When Mg2Pt9Ga [P4/mmm] is calculated with TPSS, the density of states within about 0.4 eV of the Fermi level is 0.714 states/eV per atom. We ran r²SCAN on AlB2-type TaB2 [P6/mmm] and found that its density of states within about 0.4 eV of the Fermi level is 0.301 states/eV per atom. We ran HSE06 on La replacing Y (La(Y)) in tetragonal YSi2 (1 out of 10) and found that its density of states within about 0.4 eV of the Fermi level is 0.376 states/eV per atom. When AgPd5Al9 [R3] is calculated with r2SCAN+SOC, the density of states within about 0.4 eV of the Fermi level is 0.206 states/eV per atom. We ran r²SCAN on P replacing Ge (P(Ge)) (site 5 of 5) in Sn6CGe5 [P1] (1 out of 10) and found that its density of states within about 0.4 eV of the Fermi level is 0.177 states/eV per atom. We ran HISS on O replacing N (O(N)) (next to 2 Ru) in La2RuN3 [Immm] (1 out of 15) (remark: doubtful: the run may have ended in a false, metastable or unconverged electronic or spin state) and found that its density of states within about 0.4 eV of the Fermi level is 0.261 states/eV per atom. When Sc3ZrSn2 [P-4m2] is calculated with TM, the density of states within about 0.4 eV of the Fermi level is 0.835 states/eV per atom. We ran BEEF-vdW on the neutral Ba vacancy (V(Ba)) in Ba2SrPt7B2 [C2/m] (periodic cell with 36 atoms) and found that its density of states within about 0.4 eV of the Fermi level is 0.287 states/eV per atom. We ran r²SCAN on a neutral H interstitial in edgarite (Nb3FeS6) [P6322] (40-atom cell) (remark: doubtful: the cells may be in different spin or electronic states, so their differences needn't come from the stated change) and found that its density of states within about 0.4 eV of the Fermi level is 0.357 states/eV per atom, its spin polarisation near the Fermi level is 6.27 %, its net spin moment of the cell is 14.51 μB and its largest spin moment on one atom is 3.160 μB. When the neutral O interstitial (O(i)) in Ti6Bi2N [P-3m1] (periodic cell with 27 atoms) is calculated with HSE12, the density of states within about 0.4 eV of the Fermi level is 0.575 states/eV per atom. When HfTi2In [P4/mmm] is calculated with BEEF-vdW, the density of states within about 0.4 eV of the Fermi level is 1.244 states/eV per atom. We ran HSE06 on Si replacing Sb (Si(Sb)) (next to 3 Ag) in Ba2AgAuSb2 [P-6m2] (1 out of 8) and found that its density of states within about 0.4 eV of the Fermi level is 0.186 states/eV per atom. We ran r²SCAN on V3Ni2Ir [C2/m] and found that its density of states within about 0.4 eV of the Fermi level is 0.829 states/eV per atom and its energy of mixing from VIr and VNi in the P4/mmm structure is -34.78 meV/atom. We ran r2SCAN+D3(BJ) on P replacing Te (P(Te)) (site 3 of 3) in ZrTe3 [P21/m] (1 out of 24) and found that its density of states within about 0.4 eV of the Fermi level is 0.286 states/eV per atom. We ran PBEsol on a neutral Zr-on-Zn antisite (next to 4 Al, 4 Zn and 4 Zr) in Zr2Zn3Al3 [Pmmm] (32-atom cell) and found that its density of states within about 0.4 eV of the Fermi level is 0.381 states/eV per atom. When CoPd3PtNi4 [Fmm2] is calculated with HSE06, the density of states within about 0.4 eV of the Fermi level is 0.340 states/eV per atom, the spin polarisation near the Fermi level is -32.38 % and the largest spin moment on one atom is 2.431 μB. When the neutral N vacancy (V(N)) (site 6 of 6) in TaW3Mo2N6 [P3m1] (periodic cell with 48 atoms) is calculated with HSE12, the density of states within about 0.4 eV of the Fermi level is 0.419 states/eV per atom. We ran MGGAC on P replacing C (P(C)) (site 2 of 6) in HfNb7C6Si2 [P3m1] (16.7% P substitution) and found that its density of states within about 0.4 eV of the Fermi level is 0.394 states/eV per atom. When Au replacing Cu (Au(Cu)) (site 5 of 5) in NiCu8Al3 [C2] (1 out of 32) is calculated with r2SCAN+SOC, the density of states within about 0.4 eV of the Fermi level is 0.340 states/eV per atom. When Zn substituting for Al in NbAuAl [P-6m2] (1 in 12) is calculated with r2SCAN+SOC, the density of states within about 0.4 eV of the Fermi level is 0.572 states/eV per atom. We ran r²SCAN on Ta9VGe6 [Amm2] and found that its density of states within about 0.4 eV of the Fermi level is 0.505 states/eV per atom. When Ru3CoAgAl5 [Cm] is calculated with HSE06, the density of states within about 0.4 eV of the Fermi level is 0.221 states/eV per atom, the spin polarisation near the Fermi level is -1.63 % and the largest spin moment on one atom is 2.472 μB. When Li replacing Pt (Li(Pt)) (next to 11 Pt and 1 Ti) in TiPt8 [I4/mmm] (4.17% Li substitution) is calculated with r²SCAN, the density of states within about 0.4 eV of the Fermi level is 0.706 states/eV per atom. When S substituting for Te (site 2 of 2) in Nb2Te [C2/m] (1 in 12) is calculated with r2SCAN+SOC, the density of states within about 0.4 eV of the Fermi level is 0.576 states/eV per atom.